crystal; space group; system; method; ionization potential (semilocal DFT) [eV]; electron affinity (semilocal DFT) [eV]
(001) LiIn3As2Te2 surface; P-4m2; against: TiO2; r2SCAN+rVV10; 4.31; 3.52